Simulation summary

BaNiRhZn in R3m by r2SCAN => unscreened Drude plasma energy 3.82 eV, smallest principal value of unscreened ħω_p 2.10 eV, lowest volume plasmon energy E_p 5.86 eV, percentage of solar radiation absorbed by an opaque slab 47 %, fraction of daylight transmitted by a 10-nm-thick film 30 %, hyperbolic window width 0.10 eV
MgCu8Zn2 in Immm by r2SCAN => unscreened Drude plasma energy 7.40 eV, smallest principal value of unscreened ħω_p 7.00 eV, lowest volume plasmon energy E_p 10.90 eV, localised surface plasmon Q factor (−ε_1/ε_2) for 633 nm light 3.5, percentage of solar radiation absorbed by an opaque slab 16 %, fraction of daylight transmitted by a 10-nm-thick film 44 %
Hf3Zr3CuSb2 in P-62m by r2SCAN => unscreened Drude plasma energy 2.97 eV, smallest principal value of unscreened ħω_p 1.50 eV, lowest volume plasmon energy E_p 17.51 eV, percentage of solar radiation absorbed by an opaque slab 47 %, fraction of daylight transmitted by a 10-nm-thick film 23 %, hyperbolic window width 0.00 eV
Al₃NiRu₂ in Cmmm by r2SCAN => unscreened Drude plasma energy 5.00 eV, smallest principal value of unscreened ħω_p 4.15 eV, localised surface plasmon Q factor (−ε_1/ε_2) for 633 nm light 0.08, percentage of solar radiation absorbed by an opaque slab 45 %, fraction of daylight transmitted by a 10-nm-thick film 33 %, average imaginary part of the interband relative permittivity (800–2500 nm) 21